First-principles data

formula; method; shortest bond from adsorbate Ir to surface Si [Å]; shortest bond from adsorbate Ir to surface Ir [Å]; shortest bond from adsorbate C to surface Si [Å]; shortest bond from adsorbate C to surface Ir [Å]; longest C-C bond length within the adsorbate [Å]; longest Ir-C bond length within the adsorbate [Å]
Ir(CH2CHCH2)2(CH2CHCH) adsorbed on Si-terminated IrSi(011) (axes b < a < c); rev-vdW-DF2; 2.33; 2.77; 1.89; 2.27; 1.52; 2.34